First-principles data

Sn replacing Al in AlNb2Zr [P4/mmm] (site fraction 1/8) was studied in TASK, where its DOS near EF (about ±0.4 eV) equals 0.815 states/eV per atom.
InCa5Si2 [Fmmm] was studied in r²SCAN (remark: doubtful: the average over energy may be far from the value at the Fermi level itself, and can even change the other way), where its DOS near EF (about ±0.4 eV) equals 0.564 states/eV per atom.
Ni2Cu5MnCa4As8 [I-42m] was studied in GGA-PBEsol, where its DOS near EF (about ±0.4 eV) equals 0.363 states/eV per atom, its spin polarisation in the vicinity of the Fermi level equals 25.93 %, its largest local magnetic moment (spin contribution) equals 2.648 μB and its enthalpy of mixing ΔH_mix from the P-4m2 end members Ca2Cu3NiAs4 and Ca2Mn3NiAs4 equals -27.05 meV per atom.
Within DFT-LDA, neutral interstitial C in Rh6HfSb [P4/mmm] (32-atom supercell) is found to have a DOS near EF (about ±0.4 eV) of 0.704 states/eV per atom.
Hf replacing La (site 1 of 2) in SnZnLa [P63/mmc] (site fraction 1/12) was studied in rev-vdW-DF2, where its DOS near EF (about ±0.4 eV) equals 0.347 states/eV per atom.
Within HISS, CuPdV2 [P4/mmm] is found to have a DOS near EF (about ±0.4 eV) of 0.540 states/eV per atom.
Within r²SCAN, Al substituting for Co in Zr2CoNi [P21/m] (12.5% Al) is found to have a DOS near EF (about ±0.4 eV) of 0.737 states/eV per atom.
As substituting for Si in Sc2SiTe [R-3m] (1 in 7) was studied in r²SCAN, where its DOS near EF (about ±0.4 eV) equals 0.199 states/eV per atom.
Within SG4, a neutral vacancy on the Ir sublattice in ZnIrSr2 [R3m] (28-atom supercell) is found to have a DOS near EF (about ±0.4 eV) of 0.608 states/eV per atom.
Within GGA-PBEsol, Cu replacing Ga in Al3Ga2NiSc3 [P31m] (site fraction 1/6) is found to have a DOS near EF (about ±0.4 eV) of 0.397 states/eV per atom.
Within BEEF-vdW, Cd replacing Sn in SnNiLa3 [P63/mmc] (site fraction 1/6) is found to have a DOS near EF (about ±0.4 eV) of 1.186 states/eV per atom.
Within GGA-PBEsol, neutral Sn on the Te site (site 2 of 2) in SnSTe [C2] (24-atom supercell) is found to have a DOS near EF (about ±0.4 eV) of 0.288 states/eV per atom.